{"formula": "MnZn2", "sg": "I4/mmm", "xc": "r²SCAN", "shear modulus [GPa]": 46, "Young's modulus [GPa]": 119}
{"formula": "Au1 B1 O2", "sg": "#4", "xc": "r²SCAN", "net moment [μB per atom]": 0.00}
{"formula": "Se5 Te1", "sg": "#5", "xc": "r2SCAN+rVV10", "net moment [μB per atom]": 0.00}
{"formula": "Mn5AgAs2", "sg": "P4/nmm", "xc": "r2SCAN+rVV10", "largest atomic moment [μB]": 3.96, "magnetisation [T]": 0.30, "size of the spin polarisation at Fermi level [%]": 6, "lead of parallel spins over the best other order [meV per magnetic atom]": -127}
{"formula": "Mo2 N5 Y1", "sg": "#15", "xc": "r²SCAN", "computed band gap [eV]": 0.21}
{"formula": "(101̄0)-oriented C2 O1 Pb3 Zr6 surface", "sg": "#193", "xc": "r²SCAN", "surface energy [J/m²]": 1.38}
{"formula": "In1 Sb2 Sc1", "sg": "#7", "xc": "r2SCAN+rVV10", "energy of formation [eV per atom]": -0.61}
{"formula": "Bi2 O3", "sg": "#154", "measured": "Bi2 O3 (β (tetragonal)): Young's modulus 90 GPa (490 nm film on fused quartz, (021) oriented, nanoindentation)", "xc": "r²SCAN", "shear modulus [GPa]": 14, "Young's modulus [GPa]": 33}